Calculations on BaHf(AsO4)2 (space group C2/m) with r²SCAN with spin–orbit coupling yield a hole-band spin splitting of 0.00 meV, a coefficient α of the SOC-induced valence-band spin splitting of 0.00 eV Å, a conduction-electron spin splitting of 0.00 meV and a conduction-band spin-splitting coefficient α of 0.00 eV Å. Calculations on Gd2Mn3Sb4S12 (space group No. 2) with r²SCAN yield a size of the spin moment per gadolinium atom with spin-orbit interaction included of 6.96 μB and a size of the spin moment per manganese atom with spin-orbit interaction included of 4.23 μB. With r²SCAN, we obtain for BiCuSCl2 (space group No. 63) a Vzz at the Cl nucleus of 4.97 ×10²¹ V/m², a chlorine electric field gradient (EFG) asymmetry parameter of 0.14, a magnitude of CQ(Cl) of 9.82 MHz and a highest Cl NQR frequency of 4.93 MHz. Calculations on the 121Sb Mössbauer parameters of CuSbSe (space group No. 198) with r²SCAN yield a chemical isomer shift of antimony with respect to InSb of -3.37 mm/s, an e²qQ for Sb of -10.38 mm/s, a Vzz at the Sb nucleus of 23.7 ×10²¹ V/m² and an antimony electric field gradient (EFG) asymmetry parameter of 0.00. Calculations on chalcopyrite BeSiAs2 (space group No. 122) with r²SCAN yield a VB1–VB2 splitting of 0.00 eV. With r²SCAN, we obtain for Sr4Cu3Ga (space group No. 25) a formation enthalpy of -0.13 eV/atom. Calculations on Ti2MnCoIr2Ga2 (space group No. 115) with r²SCAN yield a Bader volume averaged over Ti sites of 9.2 Å3, a Bader volume averaged over Mn sites of 12.2 Å3, a Bader volume averaged over Co sites of 12.5 Å3, a Bader volume averaged over Ir sites of 21.8 Å3 and a Bader volume averaged over Ga sites of 12.5 Å3. With r²SCAN, we obtain for Mg5ZrAu6 (space group Immm) a Fermi-level density of states g(EF) in the presence of SOC of 0.35 per eV per atom. With r²SCAN, we obtain for ScNi5Zn7 (space group No. 44) a closest Ni–Zn contact distance of 2.41 Å, a distance between nearest nickel atoms of 2.42 Å and a closest Sc–Zn contact distance of 2.69 Å. Calculations on NaZn4P3 (space group No. 166) with r²SCAN yield a volume of 18.4 A^3/atom. With r²SCAN+rVV10, we obtain for the 99Ru Mössbauer spectrum of C40H24F4N2O8Ru2 (space group P-1) a Ru isomer shift relative to Ru metal of -0.49 mm/s, an e²qQ for Ru of 0.31 mm/s, a Vzz at the Ru nucleus of 3.97 ×10²¹ V/m² and a ruthenium electric field gradient (EFG) asymmetry parameter of 0.27. With r²SCAN+rVV10 shifted to the HSE06 gap, we obtain for Ca11AlSb9 (space group No. 45) a refractive index n along [100] at λ = 589 nm of 4.37, an index of refraction along b at a wavelength of 589 nm of 5.23 and a refractive index for 589 nm light polarised parallel to the c-axis of 4.30. With r²SCAN+rVV10, we obtain for C11H21N2O5P (space group No. 4) a Vzz at the P nucleus of 5.23 ×10²¹ V/m² and a phosphorus electric field gradient (EFG) asymmetry parameter of 0.94. Calculations on Y3MgRuIr2Zn2 (space group No. 38) with r²SCAN yield a volume of 19.3 A^3/atom. Calculations on TlPHS3 (space group No. 12) with r²SCAN yield a magnitude of CQ(H) of 0.026 MHz and a highest H NQR frequency of 0.022 MHz. Calculations on Fr2CuBrCl6 (space group No. 139) with r²SCAN+rVV10 yield a Vzz at the Fr nucleus of -0.141 ×10²¹ V/m², a francium electric field gradient (EFG) asymmetry parameter of 0.00, a Vzz at the Cu nucleus of -11.1 ×10²¹ V/m², a copper electric field gradient (EFG) asymmetry parameter of 0.00, a magnitude of CQ(Cu) of 59.2 MHz and a highest Cu NQR frequency of 29.6 MHz. With r²SCAN+U, we obtain for LaEuCuO4 (space group No. 107) a formation enthalpy of -2.74 eV/atom. With r²SCAN, we obtain for CsKSnF6 (space group No. 149) an average electron effective mass of 0.71 m_0. Calculations on Tl6SeS2 (space group C2/m) with r²SCAN+rVV10 yield a formation enthalpy of -0.41 eV/atom. Calculations on Ba5Bi2Sb (space group No. 55) with r²SCAN+rVV10 yield a volume of 43.9 A^3/atom. Calculations on HfTi3Nb (space group No. 2) with r²SCAN yield a Bader volume averaged over Hf sites of 22.0 Å3, a Bader volume averaged over Ti sites of 15.8 Å3 and a Bader volume averaged over Nb sites of 22.8 Å3. With r²SCAN shifted to the HSE06 gap, we obtain for K2AlHF4 (space group P4/mmm) an energy at which direct absorption first reaches 1 per micrometre of 8.05 eV, a calculated optical absorption onset relative to Eg of 0.62 eV, an energy at which direct absorption first reaches 10 per micrometre of 8.38 eV, an α_dir(589 nm) of 0.00 per μm and a η_max of an ideal 0.5 μm thick solar cell (direct transitions only) of 0.0 %. With r²SCAN, we obtain for ScCoCuIn (space group No. 216) an avg. Bader charge (Sc) of 1.48 e, an avg. Bader charge (Co) of -0.61 e, an avg. Bader charge (Cu) of -0.69 e and an avg. Bader charge (In) of -0.19 e. Calculations on PdCu2Al4 (space group No. 139) with r²SCAN yield a mean interband ε″ (800–2500 nm) of 18.